Calculated properties

Hf(CH3)* → Hf* + CH3* on the Hf/N-terminated HfN(100) surface by rev-vdW-DF2 -> length of the breaking Hf-C bond in the transition state 3.83 Å, imaginary frequency of the transition state (magnitude, rigid slab) 155 cm^-1, net Bader charge of the adsorbate at the transition state -0.39 e, ZPE difference between transition state and initial state -0.01 eV